DFT results

Task: estimate the DFT-r2SCAN result for Sn2FeMnCa2 in #129.
Answer: total magnetic moment per atom 0.0 Bohr magnetons per atom

Q: What does DFT-PBE give for CaB12 in #225?
A: The volume is 8 Å³ per atom.

Task: estimate the DFT-r2SCAN result for HoCs3O3 in #12 (remark: 4f levels left out).
Answer: calculated energy band gap 2.7 eV

Q: What does DFT-PBEsol give for ScDy2S3 in #139?
A: The ΔEf is -2.1 eV per atom.

Task: estimate the DFT-r2SCAN result for Mo2FeB2 in Pbam.
Answer: largest local moment 2.59 μ_B, magnetization 0.00 T, unsigned degree of spin polarisation at EF 0.0 % and energy gain of the FM state over the most stable alternative spin configuration -65 meV per magnetic atom

Task: estimate the PBEsol+DMFT at 1200 K result for CoSiF6 in #148 (double counting: following, kelvin: 1200).
Answer: magnetic-ion character at the poorer band edge in DMFT, set to 0 if gapless or if a wide band determines the gap 90 %

Task: estimate the DFT-PBEsol result for BaLuScO4 in C2/m.
Answer: total magnetic moment per atom 0.0 Bohr magnetons per atom

Q: What does r²SCAN+rVV10 give for Te8Se in #5?
A: The volume is 34 Å³ per atom.